Calculated properties

PBEsol on HSE06 geometries predicts that the model's 4 O atoms bonded to three In in the amorphous InGaZnO4 in a stack of all-amorphous Al2O3-on-InGaZnO4 stack (remark: atoms' shifts narrowly missed their lab check; one small model of the interface) has a ⟨ΔEB⟩ of O 1s (initial state, zero at the mean line inside the amorphous InGaZnO4) of -0.26 eV, an initial-state O 1s XPS shift (minimum, referenced to the average peak position inside the amorphous InGaZnO4 film) of -0.45 eV and a highest initial-state O 1s CLS from the average line in the interior of the amorphous InGaZnO4 of -0.08 eV.

r²SCAN predicts that the 12 O atoms (those within 4 Å of the defect) at interstitial H (charge -1; as H on metal; nearest metals In at 1.9 Å, In at 2.1 Å, In at 3.0 Å, Zn at 3.3 Å and Ga at 3.6 Å) in amorphous indium gallium zinc oxide with an atomic ratio of In:Ga:Zn = 4:2:3 (remark: not checked against measurements; a learned potential made the glass; usually not the lowest form at this charge; without the cell's charged background, about 0.2 eV higher per unit of positive charge) has a mean initial-state chemical shift in O 1s binding energy with respect to the same sites in the defect-free host of -0.11 eV.

r²SCAN gives the 12 O atoms (those within 4 Å of the defect) at an O vacancy (charge 0; the missing O was bonded to 2 In and 1 Ga; nearest metals Ga at 1.6 Å, In at 1.7 Å, In at 2.2 Å, Zn at 3.8 Å and In at 3.9 Å) in amorphous indium gallium zinc oxide with an atomic ratio of In:Ga:Zn = 2:1:1 (remark: not checked against measurements; a learned potential made the glass) a mean initial-state chemical shift in O 1s binding energy with respect to the same sites in the defect-free host of 0.05 eV.

r²SCAN gives the 11 O atoms (those within 4 Å of the defect) at an O vacancy (charge +2; the missing O was bonded to 1 In, 1 Ga and 2 Zn; nearest metals Zn at 1.7 Å, In at 2.3 Å, Ga at 2.5 Å, Zn at 3.1 Å and Zn at 3.3 Å) in amorphous indium gallium zinc oxide with an atomic ratio of In:Ga:Zn = 1:1:2 (remark: not checked against measurements; a learned potential made the glass; includes a lasting rearrangement of the glass; without the cell's charged background, about 0.2 eV higher per unit of positive charge) a mean initial-state chemical shift in O 1s binding energy with respect to the same sites in the defect-free host of 0.32 eV.